Computed values

| Crystal | Symmetry | Theory | Atomic volume [A^3/atom] |
|---|---|---|---|
| BeZn$_{3}$S$_{2}$Se$_{2}$ | Cmm2 | PET-OMat-S+D3(BJ) (machine-learned potential) | 19.5 |
| Ir$_{3}$Rh | Pm$\bar{3}$m | HSE06 | 13.8 |
| ordered Mo$_{0.5}$W$_{0.5}$Se$_{2}$ | P$\bar{6}$m2 | PET-OMAD-S+D3(BJ) (machine-learned potential) | 18.8 |
| AgIn4AlSe8 | P-42m | optB86b-vdW | 27.9 |
| ZrBiSe | Immm | r2SCAN | 25.1 |
| Sc$_{2}$NiAg | P4/mmm | HSE06 | 17.9 |
| Ag$_{3}$VTe$_{4}$ | P$\bar{4}$3m | AM05 | 31.6 |
| LiAgPb$_{2}$I$_{6}$ | R3 | PBEsol | 36.1 |